FLaO3Si (P-62c) by r2SCAN+U ΔSCF, scaled to measurement → estimated lowest 4f→5d absorption energy of Ce³⁺ 4.53 eV
Bi2O6Sr (P-31m) by DFT-PBEsol → compression modulus 80 GPa
Hf5N5Ti (C2/m), (201) surface by DFT (r2SCAN) → surface energy 2.0 J/m²
CuGe2Zr2 (C2/m) by RPBE → ΔE_ads(CO) at the RPBE level -0.916 eV